Computed values

Within r2SCAN, LuGaO3 (space group P2/m) (remark: doubtful) is found to have a harmonic mean of the directional hole effective masses of 2.499 m₀.
Within r2SCAN, Al8P5Bi3 (space group Amm2) is found to have an atomic volume of 24 Å3/atom.
Lu2Te3 (space group R-3m) was studied in r2SCAN, where its threshold energy for strong absorption (10 per micrometer) equals 2.264 eV, its spectral reflectance at 589 nm equals 32.77 %, its n at 589 nm equals 3.669, its 589 nm extinction coefficient equals 0.178, its n at 193 nm equals 1.843 and its 193 nm extinction coefficient equals 1.650.
Within r2SCAN, Rh6NdGe4 (space group P-6m2) is found to have an E_form of -0.8 eV/atom.
Within PBEsol, MnBiO3 (space group C2/c) (spins alternating (100) planes) is found to have a largest local spin magnetic moment μ_spin of 4.165 μ_B and an energy referenced to the solution from a ferromagnetic initial guess of 104.8 meV per Mn atom. When MnBiO3 (monoclinic perovskite, C2) is measured, the ordered moment is 3.2 μB (for Mn, 20 K, neutron powder diffraction).
MnAgS2 (space group R3m) was studied in r2SCAN+SOC, where its magnetization M equals 0.8 μ_B/atom.
Within r2SCAN, Al4SnCo7 (space group P-3m1) (remark: doubtful) is found to have a lowest zone-centre optic mode frequency (negative when imaginary) of 76.16 cm^-1.
MoWO6 (space group P3m1) (P3m1 order with 33% unlike pairs) was studied in HSE06, where its atomic volume equals 14 Å3/atom.
Within r2SCAN, Cu2CaTe2 (space group P-3m1) is found to have a harmonic mean of the directional hole effective masses of 0.266 m₀.
Within MACE-MPA-0 (machine-learned potential), Cu2VSc8 (space group C2/m) is found to have an atomic volume of 21 Å3/atom.
Within PBEsol+SOC, Hg2U (space group P6/mmm) (+3.6% biaxial strain in the (0001) plane, other dimensions held) is found to have a magnetization M of 1.0 μ_B/atom.
Within SG4, ZrHgF6 (space group P-31c) (remark: doubtful: it relaxed to a cell whose proportions differ from the given one's by over 8%) is found to have an E_form of -2.8 eV/atom.
Within optB88-vdW, Hf2V2C3N (space group R-3m) is found to have a density of states within about 0.2 eV of the Fermi energy of 0.339 states/eV per atom.
Within LDA, C14H8N2 (space group P2_1) (at 1.5 GPa) (remark: doubtful: this method may have relaxed the cell to another structure than the given one) is found to have an average electron effective mass of 2.15 m₀.
Within mBJ, 10H-ZnS is found to have a theoretical band gap Eg of 3.8 eV. Measurements on ZnS (phase not stated) find a band gap of 3.7 eV (0 K).
Al3Co2 (space group P-3m1) was studied in MS2, where its density of states within about 0.2 eV of the Fermi energy equals 0.785 states/eV per atom.